Computed values

Al(CH3)3 adsorbed on Al/Ni-terminated NiAl(110) precovered with 0.6 iPr-amd per nm², 1.64 nm² cell, iPr-amd: N,N'-diisopropylacetamidinate / optB88-vdW//rev-vdW-DF2 (remark: the same calculation in rev-vdW-DF2 missed its lab check on clean surfaces; the clean surface's cell may differ in width) / coverage-induced change in adsorption energy from the clean surface (positive if weaker): -0.09 eV
NH2 adsorbed on the Ru(0001) surface with 1.3 preadsorbed EtCp ligands per nm², simulation cell of 1.59 nm² in the surface plane / optB88-vdW//rev-vdW-DF2 (remark: the same calculation in rev-vdW-DF2 missed its lab check on clean surfaces; the clean surface's cell may differ in width) / coverage-induced change in adsorption energy from the clean surface (positive if weaker): 0.10 eV
CHOH adsorbed on Rh(211) precovered with 1.7 hfac per nm², 1.78 nm² cell, hfac: hexafluoroacetylacetonate / r2SCAN+rVV10//rev-vdW-DF2 (remark: the same calculation in rev-vdW-DF2 missed its lab check on clean surfaces; an adsorbed state may be short-lived; the search may have missed a lower arrangement of the layer; the slab's lower magnetic state isn't used; the clean surface's cell may differ in width) / coverage-induced change in adsorption energy from the clean surface (positive if weaker): 0.09 eV
SiH4 on Si-terminated tetragonal MoSi2(112) in the presence of preadsorbed oxygen (12.1 × 10¹⁴ atoms/cm²), simulation cell of 1.24 nm² in the surface plane / r2SCAN+rVV10//rev-vdW-DF2 (remark: the same calculation in rev-vdW-DF2 missed its lab check on clean surfaces; the surface itself rearranges; the layer has a lower arrangement that the search missed; may include a further rebuilding of the surface; it binds differently on the clean surface) / coverage-induced change in adsorption energy from the clean surface (positive if weaker): -0.21 eV
Mo(N(CH3)2)4 adsorbed on Mo(110) precovered with 9.1 O per nm², 1.75 nm² cell / rev-vdW-DF2 (remark: this method missed its lab check on clean surfaces; an adsorbed state may be short-lived) / coverage-induced change in adsorption energy from the clean surface (positive if weaker): 0.61 eV
SiHCl2 adsorbed on Si-terminated CoSi2(111) precovered with 6.3 CH2CHCH2 per nm², 1.12 nm² cell / rev-vdW-DF2 (remark: this method missed its lab check on clean surfaces; the surface itself rearranges; an adsorbed state may be short-lived; the search may have missed a lower arrangement of the layer; it binds differently on the clean surface) / coverage-induced change in adsorption energy from the clean surface (positive if weaker): 2.18 eV
N(CH3)2 adsorbed on Si-terminated C54-TiSi2(111) precovered with 8.8 Si per nm², 1.82 nm² cell / rev-vdW-DF2 (remark: this method missed its lab check on clean surfaces; the surface itself rearranges; the search may have missed a lower arrangement of the layer; the clean surface's cell may differ in width) / coverage-induced change in adsorption energy from the clean surface (positive if weaker): 0.04 eV
atomic I adsorbed on Si-terminated TaSi2(10-12) precovered with 6.5 I per nm², simulation cell of 1.53 nm² in the surface plane / RPBE//rev-vdW-DF2 (remark: the same calculation in rev-vdW-DF2 missed its lab check on clean surfaces; the surface itself rearranges; the search may have missed a lower arrangement of the layer) / coverage-induced change in adsorption energy from the clean surface (positive if weaker): 1.78 eV